{"formula": "elementary step AlI2(ads) + CuI(ads) → AlI3(ads) + Cu(ads) on η2-CuAl(001) (Al/Cu termination, axes b < c < a)", "xc": "rev-vdW-DF2", "remark": "a lower path, on which other bonds change too, may exist", "length of the breaking Cu-I bond in the transition state [angstrom]": 3.55, "Al-I bond length in the transition state (forming bond) [angstrom]": 3.45, "imaginary frequency of the transition state (magnitude, rigid slab) [1/cm]": 42, "net Bader charge on the adsorbate in the activated complex [e]": -1.16, "ZPE difference between transition state and initial state [eV]": -0.01}